Computed values

Ta1 Ti1 (space group Cmmm), +2% biaxial strain in the (001) plane by GGA-PBEsol -> density of electronic states g(E) within roughly 0.2 eV on either side of the Fermi level 1.733 states/eV per atom, Fermi velocity averaged over the Fermi surface 3.616 10⁵ m/s, strain-induced change in total energy 7.465 meV/atom, mean biaxial stress (tension positive) 3.471 GPa
La2OSe2 (space group P21/c), +1.6% biaxial strain in the (001) plane, other dimensions held by GGA-PBEsol -> mean nearest-neighbour (NN) spacing 2.644 angstrom, smallest first-neighbour distance of lanthanum 2.398 angstrom, largest La–ligand distance in the first coordination shell 2.473 angstrom
K1 Na1 O1 (space group F-43m) by GGA-PBE -> minimum optical phonon frequency ω_min at the Γ point (imaginary modes negative) 183.0 cm⁻¹
Pd4GeSi3 (space group Pm), -3% biaxial strain in the (010) plane by r²SCAN -> unit-cell parameter a 5.453 angstrom, unit-cell parameter b 3.630 angstrom, lattice parameter c 5.988 angstrom, D_calc 8.163 g/cc, mean nearest-neighbour (NN) spacing 2.424 angstrom, smallest first-neighbour distance of palladium 2.405 angstrom
ordered LiTa0.5Nb0.5O3 (space group R-3), +1.6% biaxial strain in the (0001) plane by TPSS (remark: doubtful) -> directional harmonic mean hole mass ⟨1/m_h*⟩⁻¹ 1.758 m_e
S3 Sb1 Tl3 (space group R3m), +1.5% uniaxial strain along [11-20] by r²SCAN -> minimum optical phonon frequency ω_min at the Γ point (imaginary modes negative) 29.28 cm⁻¹, average high-frequency dielectric constant 8.207, direction-averaged n(0) 2.865
ordered Sn0.5Ge0.5S0.25Se0.75 (space group Pm), at 4.5 GPa by WC -> theoretical bandgap 0.18 eV
Co1 Pt1 Si2 (space group Pmc2_1), +1.5% biaxial strain in the (001) plane by GGA-PBEsol -> theoretical bandgap 0.00 eV
Fe2 Ir1 Pd1 (space group P4/mmm), +0.8% biaxial strain in the (001) plane by revPBE -> largest local magnetic moment (spin contribution) 2.962 μB
MgHgS2 (space group P-4m2), on the lattice of CdHgS2 by r²SCAN -> electron band mass 0.17 m_e
C1 Ni3 Zn1 (space group Pm-3m), +1% biaxial strain in the (001) plane by LDA (VWN) -> density of electronic states g(E) within roughly 0.2 eV on either side of the Fermi level 0.831 states/eV per atom
orthorhombic LaTaO4, +1% biaxial strain in the (001) plane by GGA-PBE -> electron band mass 1.10 m_e
C2 Co3 Fe3 Pb2 (space group Pmmm), +1% biaxial strain in the (100) plane by GGA-PBEsol -> V/N 11.7 Å³ per atom
O8 Si3 Zr1 (space group P2/m) by GGA-PBE -> D_calc 4.546 g/cc, mean nearest-neighbour (NN) spacing 1.835 angstrom, unit-cell parameter a 4.380 angstrom, unit-cell parameter b 2.833 angstrom, lattice parameter c 8.933 angstrom, β (conventional cell) 90.20 deg
Mo2 S6 V1, 2D sheet, on the lattice of VSn2S6 by GGA-PBE -> workfunction 5.84 eV
ordered Ga0.125Sc0.75In0.125N (space group C2/m) by SevenNet-0 (machine-learned potential) (remark: without LO-TO splitting) -> highest-frequency Γ mode without LO–TO splitting 587 cm⁻¹